First-principles data

r²SCAN+rVV10 gives a 4-atom Mo cluster on bare β-Si3N4(0001) (unreacted with the surface) (remark: this method missed its lab check; an atom lies within the surface; the surface is metastable, as it has a lower form; the flat form isn't level) an energy of the heaped or upright form less the flat-lying form of -0.23 eV.
r²SCAN+rVV10 gives a 2-atom Ta cluster adsorbed on Si(111) whose top Si atoms each carry one CH3 (adsorbed without reacting with the surface) (remark: this method missed its lab check; may include a change of the surface itself; rests on an intact structure that is metastable against reacting with the surface; a lower structure may have been missed) an energy of the heaped or upright form less the flat-lying form of -0.30 eV.